Computed values

r2SCAN+rVV10 gives the (211) surface of cubic germanium disulfide (GeS2) (I2_13) a specific surface energy of 0.3 J/m².

r²SCAN gives the orthorhombic Sc5Ru4Ga (100) surface (Cmmm) a specific surface energy of 1.9 J/m².

r²SCAN predicts that the monoclinic ZnBeSnSiN4 (110) surface (Pc) (remark: may be polar) has a specific surface energy of 1.8 J/m².

r²SCAN predicts that the triclinic Zn4Ti3Ge3O16 (110) surface (P-1) has a specific surface energy of 1.0 J/m².

r²SCAN predicts that the monoclinic LiBTeO5 (010) surface (Cc) (remark: perhaps lowered by a distortion) has a specific surface energy of 1.0 J/m².

r2SCAN+rVV10 gives the (210) surface of NaGaO2 (Pnma) a specific surface energy of 1.0 J/m².

r²SCAN predicts that the orthorhombic TaWCoNiB2 (001) surface (Pmn2_1) (non-spin-polarized) has a specific surface energy of 3.6 J/m².

r²SCAN predicts that the orthorhombic DyHoErYO6 (111) surface (Ibca) has a specific surface energy of 1.1 J/m².

r²SCAN predicts that the tetragonal Y2Pd6B (100) surface (P4/mmm) has a specific surface energy of 1.5 J/m².

r2SCAN+rVV10 predicts that the (101) surface of NaLiZnGeO4 (I-4) has a specific surface energy of 1.2 J/m².

r²SCAN gives the (010) surface of Zn8FeGa3O9N3 (P1) a specific surface energy of 1.1 J/m².

r2SCAN+rVV10 gives the monoclinic Ag2HgSnTe2Se2 (001) surface (C2) a specific surface energy of 0.4 J/m².